r2SCAN meta-GGA predicts that a (10-10)-oriented TiCr2Ag2Se6 surface (space group P-31m, #162) (5.4 Å film) has a net magnetization of 0.4 μB/atom.